Calculated properties

We ran PBE+U on Bi$_2$NiSr$_2$O$_6$ (Cmce) and found that its magnetic moment is 0.00 μB per atom.